Calculated properties

r²SCAN+rVV10 gives EuIn$_2$P$_2$ (10$\bar{1}$1) (P6$_3$/mmc) (top layer half a plane of EuIn$_2$, then In) a direction-averaged surface stress (tensile positive) of 0.6 N/m.

HSE06 gives the (100) surface of GeO2 (Pna21) (ending in O over Ge, O and O, from the bulk band edges) an ionization potential (IP) of 9.30 eV.

r²SCAN+rVV10 with HSE06 band edges predicts that a Se antisite on the Si site in Se$_3$SiSn (P2$_1$/c) (remark: further charges may be stable) has a transition level ε(3−/4−) measured from the VBM of 1.35 eV and a transition level ε(3−/4−) measured down from the CBM of 0.86 eV.

r²SCAN with HSE06 band edges gives K on the Ba site in B$_4$Ba$_2$O$_{11}$Sc$_2$ (C2/c) (remark: further charges may be stable) a free-to-bound emission linewidth at 300 K (electron capture in charge state 0) of 0.84 eV.

r²SCAN predicts that a neutral Ge vacancy in Ge$_3$O$_8$Zn$_2$ (C2/m) (site 2a at 0 0 0, Ge-rich) has a formation enthalpy of 9.86 eV.

HSE06 gives F on Te's site in YCuTeS (P21/c) (remark: further charges may be stable) a transition level ε(1+/1−) measured from the VBM of 1.04 eV and a transition level ε(1+/1−) measured down from the CBM of 0.09 eV.

r²SCAN with HSE06 band edges predicts that F on the O site in layered perovskite Ca$_3$O$_7$Ti$_2$ (site 8b at 0.2 0.19 0.52, in the growth that favours it most) has a formation energy at the VBM for charge state +1 of -3.80 eV and a formation energy at the VBM for charge state 0 of 0.25 eV.

r²SCAN gives a self-localized electron in Ca$_2$Hf$_7$O$_{16}$ (R$\bar{3}$) (remark: the carrier may be free) an E$_{ST}$ of 1.08 eV, a trap level below the conduction band edge of 2.28 eV and a strain energy of the distorted lattice of 1.20 eV.